Calculated properties

r²SCAN predicts that a Ga atom (with a share of the trapped electrons; neighbours O at 1.82, 1.91 and 1.92 Å; nearest metal Zn at 2.34 Å; 4.51 Å from the defect) at interstitial H (charge -1; as a hydroxyl; nearest metals Ga at 2.4 Å, Zn at 2.5 Å, Ga at 2.5 Å, Zn at 2.7 Å and Zn at 2.8 Å) in a-InGaZnO4 cooled at a rate of 3 × 10¹² K/s (remark: a learned potential made the glass; it may ionize in a larger cell; metals trap two of the electrons, and in HSE06 such forms are almost never as stable as charge +1; includes a lasting rearrangement of the glass) has a gain of s electrons in the atom's sphere (relative to the same atom without the defect) of 0.12.
r²SCAN gives an In atom (with a share of the trapped electrons; neighbours O at 2.17, 2.18, 2.23, 2.27 and 2.60 Å; nearest metal Ga at 2.61 Å; 3.3 Å from the defect) at interstitial H (charge -1; as a hydroxyl; nearest metals Ga at 2.3 Å, In at 2.6 Å, In at 2.7 Å, Ga at 2.7 Å and In at 2.9 Å) in amorphous mixed oxide of indium, gallium and zinc in the atomic proportions 2:2:1 (remark: a learned potential made the glass; the structure isn't a minimum in HSE06; metals trap two of the electrons, and in HSE06 such forms are almost never as stable as charge +1) a gain of s electrons in the atom's sphere (relative to the same atom without the defect) of 0.09.
r²SCAN predicts that a Ga atom (with a share of the trapped electrons; neighbours O at 1.92, 1.96, 2.03 and 2.18 Å; nearest metal Ga at 2.48 Å; 4.47 Å from the defect) at interstitial H (charge -1; as a hydroxyl; nearest metals Ga at 2.4 Å, Ga at 2.4 Å, In at 2.5 Å, In at 2.6 Å and Ga at 3.0 Å) in amorphous In-Ga oxide (In:Ga = 1:5) (remark: a learned potential made the glass; metals trap two of the electrons, and in HSE06 such forms are almost never as stable as charge +1) has a gain of s electrons in the atom's sphere (relative to the same atom without the defect) of 0.11.
r²SCAN gives an In atom (with a share of the trapped electrons; neighbours O at 2.15, 2.15, 2.17 and 2.20 Å; nearest metal Zn at 2.73 Å; 1.88 Å from the defect) at an O vacancy (charge 0; the missing O was bonded to 1 In, 1 Ga and 2 Zn; nearest metals Zn at 1.5 Å, Ga at 1.7 Å, In at 1.9 Å, Zn at 2.6 Å and Zn at 3.6 Å) in amorphous mixed oxide of indium, gallium and zinc in the atomic proportions 2:1:2 (remark: a learned potential made the glass) a gain of s electrons in the atom's sphere (relative to the same atom without the defect) of 0.06.
r²SCAN predicts that a Ga atom (with a share of the trapped electrons; neighbours O at 1.84 and 1.86 Å; nearest metal In at 2.76 Å; 2.09 Å from the defect) at an O vacancy holding one H (charge -1; as H on metal; the missing O was bonded to 1 In and 2 Ga; nearest metals Ga at 1.9 Å, Ga at 2.1 Å, In at 2.2 Å, In at 3.5 Å and Ga at 3.7 Å) in non-crystalline In-Ga oxide of metal composition In:Ga = 1:1 (remark: a learned potential made the glass; metals trap two of the electrons, and in HSE06 such forms are almost never as stable as charge +1) has a gain of s electrons in the atom's sphere (relative to the same atom without the defect) of 0.22.
r²SCAN predicts that a Ga atom (with a share of the trapped electrons; neighbours O at 1.86, 1.90 and 1.98 Å; nearest metal Ga at 2.40 Å; 2.73 Å from the defect) at interstitial H (charge -1; as a hydroxyl; nearest metals Ga at 2.5 Å, Ga at 2.5 Å, Ga at 2.6 Å, Ga at 2.7 Å and Ga at 2.7 Å) in glassy Ga2O3 (remark: a learned potential made the glass; metals trap two of the electrons, and in HSE06 such forms are almost never as stable as charge +1; includes a lasting rearrangement of the glass) has a gain of s electrons in the atom's sphere (relative to the same atom without the defect) of 0.12.
r²SCAN predicts that an In atom (with a share of the trapped electrons; neighbours O at 2.10, 2.10, 2.19 and 2.21 Å; nearest metal In at 2.78 Å; 2.6 Å from the defect) at an O vacancy holding one H (charge -1; as H on metal; the missing O was bonded to 3 In and 1 Zn; nearest metals Zn at 1.9 Å, In at 2.2 Å, In at 2.6 Å, In at 3.1 Å and Zn at 3.7 Å) in amorphous mixed oxide of indium, gallium and zinc in the atomic proportions 1:1:2 (remark: a learned potential made the glass; metals trap two of the electrons, and in HSE06 such forms are almost never as stable as charge +1; includes a lasting rearrangement of the glass) has a gain of s electrons in the atom's sphere (relative to the same atom without the defect) of 0.05.
r²SCAN gives an In atom (with a share of the trapped electrons; neighbours O at 2.07, 2.21, 2.31 and 2.37 Å; nearest metal In at 2.75 Å; 5.71 Å from the defect) at interstitial H (charge -1; as a hydroxyl; nearest metals In at 2.6 Å, In at 2.7 Å, In at 3.0 Å, Zn at 3.0 Å and In at 3.2 Å) in amorphous mixed oxide of indium, gallium and zinc in the atomic proportions 4:2:3 (remark: a learned potential made the glass; metals trap two of the electrons, and in HSE06 such forms are almost never as stable as charge +1) a gain of s electrons in the atom's sphere (relative to the same atom without the defect) of 0.18.
r²SCAN gives an In atom (with a share of the trapped electrons; neighbours O at 2.19, 2.20 and 2.21 Å; nearest metal Zn at 2.75 Å; 1.45 Å from the defect) at an O vacancy (charge 0; the missing O was bonded to 1 In, 1 Ga and 2 Zn; nearest metals In at 1.4 Å, Zn at 1.8 Å, Zn at 2.6 Å, Ga at 3.0 Å and Ga at 3.6 Å) in amorphous mixed oxide of indium, gallium and zinc in the atomic proportions 3:1:2 (remark: a learned potential made the glass) a gain of s electrons in the atom's sphere (relative to the same atom without the defect) of 0.19.
r²SCAN predicts that a Ga atom (with a share of the trapped electrons; neighbours O at 1.85, 1.88 and 2.08 Å; nearest metal In at 2.65 Å; 3.49 Å from the defect) at interstitial H (charge -1; as a hydroxyl; nearest metals Ga at 2.4 Å, In at 2.4 Å, Ga at 2.6 Å, Ga at 2.7 Å and Ga at 3.3 Å) in amorphous mixed oxide of indium, gallium and zinc in the atomic proportions 1:4:1 (remark: a learned potential made the glass; metals trap two of the electrons, and in HSE06 such forms are almost never as stable as charge +1; includes a lasting rearrangement of the glass) has a gain of s electrons in the atom's sphere (relative to the same atom without the defect) of 0.13.
r²SCAN predicts that an In atom (with a share of the trapped electrons; neighbours O at 2.10, 2.18, 2.35 and 2.52 Å; nearest metal Ga at 2.77 Å; 2.86 Å from the defect) at interstitial H (charge -1; as a hydroxyl; nearest metals Ga at 2.4 Å, Zn at 2.6 Å, Ga at 2.6 Å, Ga at 2.6 Å and In at 2.9 Å) in amorphous mixed oxide of indium, gallium and zinc in the atomic proportions 2:1:1 (remark: a learned potential made the glass; the structure isn't a minimum in HSE06; metals trap two of the electrons, and in HSE06 such forms are almost never as stable as charge +1; includes a lasting rearrangement of the glass) has a gain of s electrons in the atom's sphere (relative to the same atom without the defect) of 0.15.
r²SCAN predicts that a Ga atom (with a share of the trapped electrons; neighbours O at 1.82, 1.92 and 1.96 Å; nearest metal Zn at 2.43 Å; 1.38 Å from the defect) at an O vacancy (charge 0; the missing O was bonded to 2 Ga and 1 Zn; nearest metals Ga at 1.4 Å, Zn at 1.8 Å, Ga at 2.1 Å, Ga at 3.3 Å and Zn at 3.3 Å) in non-crystalline Ga-Zn oxide of metal composition Ga:Zn = 1:1 (remark: a learned potential made the glass) has a gain of s electrons in the atom's sphere (relative to the same atom without the defect) of 0.10.
r²SCAN gives a Zn atom (with a share of the trapped electrons; neighbours O at 1.96, 2.02 and 2.09 Å; nearest metal Zn at 2.55 Å; 1.59 Å from the defect) at an O vacancy (charge 0; the missing O was bonded to 1 Ga and 3 Zn; nearest metals Zn at 1.5 Å, Zn at 1.6 Å, Zn at 1.6 Å, Ga at 2.7 Å and In at 3.5 Å) in amorphous In-Ga-Zn oxide (In:Ga:Zn = 1:2:1) (remark: a learned potential made the glass) a gain of s electrons in the atom's sphere (relative to the same atom without the defect) of 0.08.